Calculated properties

- F adatom defect in free-standing monolayer WTe2 (2H phase): rev-vdW-DF2 (remark: such values missed their lab check) charge-state transition level (+/-) referenced to the VBM 0.22 eV, charge-state transition level (+/-) under the CBM 0.88 eV, (+1/-1) charge transition level relative to the vacuum level -4.68 eV
- AuAl2 (Fm-3m), Si_Au defect: DFT (r2SCAN) Si Bader charge -2.83 e, μ(Si) 0 Bohr magnetons, relaxation volume -1.6 Å³, shortest Si-Al interatomic distance 2.65 angstrom
- the reaction CH3CH2I* → CH3CHI* + H* on Mo(110) precovered with 1.7 PhEt per nm², 1.75 nm² cell, PhEt: ethylbenzene: optB88-vdW//rev-vdW-DF2 (remark: not checked against measurements; an adsorbed state may be short-lived; the search may have missed a lower arrangement of the layer) Δ_rE for separately adsorbed species 1.80 eV
- a Si vacancy near the interface of pseudomorphic Si0.75Ge0.25 on Si(001), 3.4 Å into the Si0.75Ge0.25 from interface 1: hybrid DFT (HSE06) (remark: one site in one model; a nearby site is lower; a lower state of another sort isn't counted; this method missed its lab check) thermodynamic charge transition level ε(0/-2) referenced to the Si0.75Ge0.25 valence band maximum 0.39 eV
- diffusion of the Si vacancy along the coincidence interface of tetragonal MoSi2(110) with Si-terminated 3C-SiC(111), 4:9 supercell match, relative rotation 0.1°, with the strain (-2% and -2.3%) applied to SiC: DFT-PBEsol (remark: the same calculation in r2SCAN missed its lab check; an idealized interface) migration barrier in the easiest direction minus the bulk's, plus the segregation energy -0.14 eV
- wurtzite ZnO with Mn on 8.33% of the cation sites, stress-free, one quasi-random Zn44Mn4O48 cell, lowest unconstrained path found for polarization reversal in 48 formula units: r2SCAN+rVV10 (remark: not checked against measurements; a structure has almost no gap, so the k-mesh may be too coarse) barrier height for polarization switching 65.3 meV per formula unit
- C (Fd-3m), As on C's site next to interstitial C, charge +2, spin 1/2, about Cs symmetry, nucleus: C with 4 C at 1.52 to 1.55 Å, 2.29 Å from the atom with the most spin, mean of 2 alike: PBEsol on HSE06 geometries A_iso(¹³C) 26.4 MHz, ¹³C anisotropic hyperfine parameter b (A∥ = a + 2b) 5.03 MHz, integrated spin magnetization in the atom's Voronoi volume 0.037 electrons
- beta-Ga2O3 (C2/m), Li_Ga–Zr_Ga complex, ground-state structure at each charge state q: DD-r2SCAN (remark: the supercell may bias an open shell's anisotropy; not checked against measurements) minimum principal component of the elastic dipole tensor for q = 0 (positive = expansive) 6.4 eV, intermediate principal elastic dipole component, charge 0 (sign convention: positive = expansive) 11.9 eV, largest principal value of the elastic dipole tensor in charge state 0 (positive for lattice expansion) 12.3 eV
- antiparallel bilayer of CdI2-structured CaBr2 translating from AbC AcB to AbC BaC stacking, stacking listed bottom to top, anions in uppercase: HSE06-D3(BJ) on r2SCAN+rVV10 geometries (remark: not checked against measurements) Δ(V_vac,top − V_vac,bottom) 74.9 mV, switchable out-of-plane polarization P_2D (half the absolute change in dipole per area) 0.332 pC/m
- Au (Fm-3m), vacancy-mediated migration of chromium, substitutional on the Au site, paired with V_Au: optB86b-vdW on r2SCAN geometries (remark: the same calculation in r2SCAN missed its lab check on differences between solutes) Q with thermal equilibrium vacancies 1.52 eV, activation energy of diffusion at a fixed vacancy concentration 0.90 eV
- HfZrO4 (Pc), Al_Zr–H_i complex, polar orthorhombic phase, Hf and Zr in alternate (001) planes, charge +1, spin 1/2, about C1 symmetry, nucleus: Al with 5 O at 1.85 to 1.97 Å and 1 H at 2.13 Å, part of the defect, 2.52 Å from the atom with the most spin: PBEsol on HSE06 geometries (remark: a lower, rearranged state exists) ²⁷Al quadrupolar coupling constant 5.26 MHz, integrated spin magnetization in the atom's Voronoi volume 0.000 electrons
- tricarbonyl(1,3-cyclohexadiene)ruthenium adsorbed on bare Cu(111), coverage 1.14 per nm², intact: r2SCAN+rVV10 (remark: partly dissociated, with a bond stretched by over 18%; at best metastable, as a reacted form is lower in r2SCAN+rVV10) shortest interfacial Ru-Cu bond, adsorbate Ru to substrate Cu 2.55 angstrom, maximum adsorption-induced Ru–C bond length change 1.852 angstrom, largest Δd(C-C) on adsorption -0.066 angstrom, maximum adsorption-induced C–O bond length change 0.020 angstrom
- gaseous SnH2Et2, name: diethyldihydridotin: G0W0@ωB97X-D3(BJ)//ωB97X-D3(BJ) (remark: not checked against measurements) IE of occupied level 8, numbered from the top with degenerate levels merged 16.2 eV, IE of occupied level 9, numbered from the top with degenerate levels merged 20.2 eV, IE of occupied level 10, numbered from the top with degenerate levels merged 24.0 eV
- cleavage of the Ge-Ge linkage in the Ge cluster model Ge(GeH3)2(OH)-GeH3 by aqueous F⁻ together with NH4⁺, 3 additional explicit water molecules, 1 M preassociated etchant, direct pathway without adduct formation: LC-ωPBE-D3(BJ)/SMD//B3LYP-D4 (remark: this method missed its lab check; ωB97M-V's barriers for Ge and SiGe are far above those from measured etch rates) overall free-energy barrier ΔG‡ (25 °C, largest climb from the reactants or any earlier minimum) 142.2 kJ/mol, per-bond log10 TST rate (rate in s⁻¹) for 1 M preassociated etchant at T = 25 °C -12.1
- Sn replacing W at the (114)[1-10] STGB in C11b WSi2, areal solute density 1/0.82 nm⁻²: DFT-PBEsol (remark: not checked against measurements) segregation energy at the most stable site, relative to a substitutional site in bulk WSi2 (negative = favorable segregation) -2.43 eV
- the reactant complex of the gas-phase protolysis WBr5 + H2O2 → W(OOH)Br4 + HBr, doublet: PBE0-D3(BJ)//ωB97X-D3(BJ) (remark: not checked against measurements; strong spin-orbit coupling is left out) 298 K enthalpy referenced to the isolated reactants -54.6 kJ/mol
- aqueous conversion of [VO(C6H5O7)(OH)(H2O)]⁻ (distorted octahedral, singlet, ligand bound by 1 alcohol O and 2 carboxyl O, protonated at carboxyl O) to [VO(C6H6O7)(OH)2]⁻ (trigonal bipyramidal, singlet, ligand bound by 1 alcohol O and 1 carboxyl O, protonated at carboxyl O ×2), balanced by liquid water; ligand, in any protonation state: citrate: LC-ωPBE-D3(BJ)/SMD//B3LYP-D4 with no outer waters (remark: not checked against measurements) standard free energy change ΔG° at 25 °C 4.0 kJ/mol
- α-Al2O3, Mo_i defect, spin magnetic moments of 1 and 0 μB in charge states -1 and -2, respectively: HISS (remark: one charge is never the lowest (negative U); such values missed their lab check) emission bandwidth at 0 K for hole capture by a center of charge -2 0.71 eV
- B interstitial in a-Ti42Si8N50, largest-void insertion with ionic relaxation, mean of the per-site values: PBEsol on r2SCAN geometries (remark: not checked against measurements; a learned potential made the glass) insertion energy relative to bulk B -0.01 eV
- clean m-HfO2(-111), surface Hf atom (bonded to 6 O, and to F of the adsorbate; 0.9 Å below the adsorbate-free surface's top heavy atom; one of 3 alike) beside reacted SF4 (split into F3S (on Hf and O) and F (on Hf)), at a coverage of 0.76/nm²: HSE06 ΔSCF on r2SCAN+rVV10 geometries (remark: its lab check passed, but had no case like this; other products may be lower; less sure for a transition metal in a compound) Hf 4f7/2 chemical shift referenced to the substrate's own Hf 4f7/2 line 0.14 eV
- amorphous gallium zinc oxide with an atomic Ga:Zn ratio of 1:1, O atom (neighbours Ga at 1.81 Å (which has 4 O), Zn at 1.87 Å (4 O), Zn at 2.07 Å (5 O); 2.63 Å from the defect) at an O vacancy (charge +2; the missing O was bonded to 2 Ga and 2 Zn; nearest metals Ga at 2.2 Å, Zn at 2.4 Å, Zn at 2.5 Å, Ga at 2.6 Å and Ga at 3.2 Å), smeared by 1 eV, energy axis anchored to the peak position measured for ZnO: r2SCAN with a full core hole (remark: such values missed their lab check; a learned potential made the glass) rising-edge energy at 0.25 Mb in the O K-edge absorption spectrum 531.56 eV, O K-edge XAS intensity-weighted average energy (IWAE, 528–548 eV) 538.60 eV, E_peak (O K-edge XAS, peak 1 of 3) 534.9 eV, O K-edge absorption peak energy (2nd of 3 peaks) 541.5 eV, O K-edge absorption peak energy (3rd of 3 peaks) 546.1 eV
- WPt2 (Immm): RPBE (remark: not checked against measurements) (ħω_p,a)² 61.0 eV², bb component of the squared intraband plasma frequency, (ħω_p,bb)² 23.8 eV², square of the intraband plasma energy along the c axis 14.3 eV²
- homogeneous gas reaction in which SiH3I and BH3 swap ligands to yield SiH4 and BH2I: ωB97X-D3(BJ) length of the reacting Si–I bond in the first reactant 2.42 angstrom, Mayer bond order of the reacting Si-I bond in the first reactant 1.14, q_Hirshfeld(Si) in the first reactant 0.28 e, B–H bond length (reacting bond, second reactant) 1.20 angstrom, second-reactant Mayer bond order for the B–H bond that undergoes reaction 0.98, boron partial charge in reactant 2 (Hirshfeld scheme) 0.18 e
- the gas-phase protolysis Rh(EtCp)(CO)2 + HCl → RhCl(CO)2 + EtCpH, EtCpH: 1-ethylcyclopentadiene: ωB97X-D3(BJ) d(Rh–Cl) of the new bond in the first product 2.24 angstrom, Mayer bond order of the new Rh-Cl bond in the first product 0.84, Hirshfeld charge of Rh in the first product 0.27 e, H-C distance (new bond, second product) 1.11 angstrom, second-product Mayer bond order for the newly created H–C bond 0.92
- wurtzite GaN (P6_3mc), Ge_Ga–Mn_Ga complex, spin magnetic moments of 3 and 4 μB in charge states +2 and +1, respectively: hybrid DFT (HSE06) (remark: the pair isn't bound at some charges) mass-weighted atomic displacement between the relaxed +2 and +1 charge states 1.38 amu^½ Å, ΔR_max between charge states +2 and +1 0.14 angstrom
- In2O3 (amorphous), O atom (bonded to 4 In; 3.84 Å from the defect) at interstitial H (charge -1; as a hydroxyl; nearest metals In at 2.5 Å, In at 2.6 Å, In at 2.8 Å, In at 2.9 Å and In at 3.0 Å): LAK on r2SCAN geometries (remark: such values missed their lab check; a learned potential made the glass; it may ionize in a larger cell; metals trap two of the electrons, and in HSE06 such forms are almost never as stable as charge +1; includes a lasting rearrangement of the glass) ¹⁷O quadrupolar coupling constant C_Q -1.61 MHz
- 2H-AlN, B_Al–V_N complex, charge +3, Cs symmetry, local vibrational mode: the 2nd highest of 2: DFT (r2SCAN) (remark: may lie within the host's longitudinal optical band) vibrational frequency in the harmonic approximation 952 1/cm, harmonic local-mode frequency with boron-10 substituted for the defect's boron-11 atom 979 1/cm
- bare W(110) surface, band of the C-H stretch of CH bonded to two C and W (mixed with the C-H stretch of CH bonded to two C and two W; 2 modes per cell) at the reacting site after the step RuCp2 → Ru(C5H5)* + C5H5*, 1.1 nm² per periodic cell: DFT-PBEsol (remark: not checked against measurements; the product may have lower forms) infrared band strength per cell for out-of-plane polarisation 0.7 km/mol
- pristine Pd(111), surface Pd atom (bonded to 9 Pd, and to Cl of the adsorbate; 0.1 Å above the adsorbate-free surface's top heavy atom; one of 6 alike) beside the adsorbed product of the step WCl5 → WCl4* + Cl*, at a coverage of 0.95/nm²: r2SCAN+rVV10 (remark: the product may have lower forms) d_min(Pd–Pd) 2.71 angstrom, length of the longest palladium–palladium bond 2.87 angstrom, Pd–Cl bond length to the adsorbate 2.57 angstrom
- Ge–Ge oxidation by H2O2(aq) in the Ge(GeH3)(OH)F-GeH3 cluster model of Ge, multistep oxidation in 1 M etchant with 3 extra explicit solvent waters: ωB97M-V/SMD//B3LYP-D4 (remark: this method missed its lab check; the change with temperature is unreliable; ωB97M-V's barriers for Ge and SiGe are far above those from measured etch rates) overall free-energy barrier ΔG‡ (80 °C, largest climb from the reactants or any earlier minimum) 130.7 kJ/mol, log10 of the reaction rate per bond in 1/s from the Eyring equation at 80 °C with 1 M etchant -6.5
- amorphous indium gallium oxide with an atomic In:Ga ratio of 1:5, O atom (bonded to 3 Ga; 3.85 Å from the defect) at interstitial H (charge -1; as a hydroxyl; nearest metals Ga at 2.5 Å, Ga at 2.5 Å, Ga at 2.6 Å, Ga at 2.6 Å and Ga at 3.0 Å): LAK on r2SCAN geometries (remark: such values missed their lab check; a learned potential made the glass; metals trap two of the electrons, and in HSE06 such forms are almost never as stable as charge +1) ¹⁷O quadrupolar coupling constant C_Q 3.10 MHz
- interstitial hydrogen in amorphous indium hafnium oxide (In:Hf = 5:1): hybrid DFT (HSE06) (remark: a learned potential made the glass; not checked against measurements; the RPA puts such levels lower in energy) SD over sites of the (+1/-1) CTL (hydridic H only at q = -1) 0.18 eV